crystal, space group, case, functional, remark, result
diamond cubic silicon, No. 227, "Se on a lattice site (Se_Si), charge +1, spin 1/2, about Td symmetry, nucleus: Si with 4 Si at 2.34 to 2.36 Å, 2.34 Å from the atom with the most spin, mean of 12 alike", PBEsol on HSE06 geometries, the isotropic part lacks core polarization, Fermi-contact hyperfine coupling a for silicon-29 3.38 MHz; ²⁹Si anisotropic hyperfine parameter b (with A∥ = a + 2b) 0.14 MHz
bond scission N2H4(a) → NH2NH(a) + H(a) on Ru(0001) with an ethylbenzene adlayer of 1.3 molecules/nm², -, "1.59 nm² cell, PhEt: ethylbenzene", RPBE//rev-vdW-DF2, the clean surface's cell may differ in width, "ETS(covered) − ETS(clean), both relative to the gas phase 0.57 eV"
added Au atom in a-Zr61Ni39, -, "initial guess: largest voids, structure relaxed, mean across sites", r2SCAN, not checked against measurements; a learned potential made the glass, E_sol vs. bulk Au -0.80 eV; saddle-point solution energy of the lowest-barrier hop vs. bulk Au 0.09 eV
non-crystalline Si3N4 functionalized with NH2 at 4.3 groups/nm² and NH at 4.3 groups/nm², -, "F atom (bonded to W, and to Si of the surface) of intact adsorbed WF6, coverage = 0.86/nm2", PBEsol ΔSCF on r2SCAN+rVV10 geometries, "its lab check passed, but had no case like this; one small patch, and a learned potential made the glass; the surface is metastable, as it has a lower form; partly dissociated, with a bond stretched by over 18%", "F 1s binding energy (referenced to the vacuum level of the adsorbate-free surface, calibrated to one measured line) 689.23 eV"
gas-phase dissociative electron attachment e⁻ + Rh(OMe)3 → Rh(OMe)2 + OCH3⁻, -, -, CCSD(T)//ωB97X-D3(BJ), not checked against measurements, 0 K thermochemical limit for the reaction 0.84 eV
amorphous In-Zn oxide (In:Zn = 5:1), -, "O atom (neighbours Zn at 2.01 Å (which has 4 O), In at 2.09 Å (6 O), In at 2.13 Å (6 O), In at 2.35 Å (6 O)), defect-free, quenched sample 1", LAK ΔSCF on r2SCAN geometries, not checked against measurements; a learned potential made the glass, XPS chemical shift ΔEb of the O 1s level relative to its mean in the defect-free film 0.09 eV
one Nb atom on free-standing monolayer 1H-NbS2 with one S vacancy in the upper face, -, where it lands from below, rev-vdW-DF2, -, "Bader partial charge of niobium 1.22 e; Hirshfeld spin population of Nb, N↑ − N↓ 0.00 μ_B; total spin magnetic moment 0 μ_B; distance of closest approach between Nb and S atoms 2.27 Å; closest Nb-Nb contact 2.93 Å"
the reactant complex of the gas-phase protolysis Ir(C2H4)2Cp + HI → Ir(C2H4)2I + CpH, -, singlet, PW6B95-D3(BJ)//ωB97X-D3(BJ), not checked against measurements, H − H(separated reactants) at 298 K -27.6 kJ mol⁻¹
orthorhombic B6C, No. 63, -, rev-vdW-DF2, -, "top of the phonon spectrum, neglecting LO/TO splitting 1195 1/cm; zero-point vibrational energy (ZPVE) 0.131 eV/atom; vibrational contribution to the molar entropy at 298 K, per mole of formula units 40.7 J/(mol K)"
the gas-phase dissociative electron attachment e⁻ + SiCl(OMe)2 → SiCl(OMe) + OCH3⁻, -, -, ωB97M-V//ωB97X-D3(BJ), not checked against measurements, 0 K thermochemical limit for the reaction 1.19 eV
"ZnO with dual cation substitution by Li (4.17%) and Ga (4.17%) in the layered-hexagonal (h-BN-type) phase, layers held planar", -, "relaxed lattice parameters and positions (zero stress), one Zn44Li2Ga2O48 SQS, no configurational averaging", r2SCAN+rVV10, not checked against measurements, E − Ewz 96.5 meV per formula unit
"amorphous multicomponent oxide with In, Ga and Zn cations in a mole ratio of 1:3:6", -, "O atom (bonded to 1 In, 1 Ga and 2 Zn; 3.17 Å from the defect) at an O vacancy holding two H (charge 0; as two H on metals; the missing O was bonded to 1 Ga and 3 Zn; nearest metals Zn at 2.0 Å, Zn at 2.1 Å, Ga at 2.6 Å, Zn at 2.8 Å and Zn at 3.3 Å)", r2SCAN, not checked against measurements; a learned potential made the glass; with the core hole its sign may differ, initial-state O 1s core-level binding energy shift relative to the O average in the defect-free film 0.14 eV; initial-state O 1s core-level shift (CLS) from the same atom's binding energy in the pristine structure 0.19 eV
Si0.5Ge0.5(100)(2×1) with two Cl per dimer (one on each atom), -, "etch step (*Ge)SiCl3 + *Ge-Cl → *Ge-*Ge + SiCl4(g), where the two that stay were already bonded before the step (SiCl4 leaving, with a neighbour's Cl; once the site has reacted with 2 HCl), at the Si atom initially coordinated to three Cl at 2.03, 2.03 and 2.04 Å and one Ge at 2.43 Å, breaking the 2.43 Å bond, 1.22 nm² supercell", r2SCAN+rVV10, "includes the strain of a crowded layer; its k-points omit Γ, so the gap may be too wide; one random arrangement of the alloy", E_HOMO − E_vac of the slab before reaction -6.27 eV; slab LUMO energy vs. vacuum before the reaction step -4.67 eV
"loss of one H atom from adsorbed CH3NCH2CH2N to the Al/Ni-terminated NiAl(110) surface, leaving CH2NCH2CH2N* and H*", -, -, harmonic transition-state theory on rev-vdW-DF2, this method missed its lab check on barriers, "log10 k_fwd (s⁻¹) at 200 °C 3.0; log10 k_fwd (s⁻¹) at 300 °C 4.9; log10 k_fwd (s⁻¹) at 400 °C 6.2; log10 kb (s⁻¹ per site, unit coverages) at 300 °C 6.5"
gas-phase DEA reaction SnCl2(OH2) + e⁻ → SnCl(OH2) + Cl⁻, -, -, PBE0-D3(BJ)//ωB97X-D3(BJ), not checked against measurements, 0 K thermochemical limit for the reaction 0.63 eV
RuAl(110)/FE-Hf0.5Zr0.5O2(001) (Pca2_1)/RuAl(110) junction at zero bias (short circuit), -, "idealized single-domain stack with sharp interfaces, ordered alloy film of 8 cation planes, its in-plane lattice imposed on RuAl (CsCl prototype), polarization taken as the change from cubic fluorite", TASK on r2SCAN+rVV10 geometries, the same calculation in r2SCAN+rVV10 missed its lab check; includes any change in the interface's bonding, ferroelectric modulation of the electron barrier height (polarisation away from minus towards the electrode) 0.13 eV